First-principles data

crystal	space group	theory	density [g/cm³]	energy above competing phases [meV/atom]	cohesive energy [eV/atom]
HfP2S6	R3	DFT-r2SCAN	3.22	12	4.22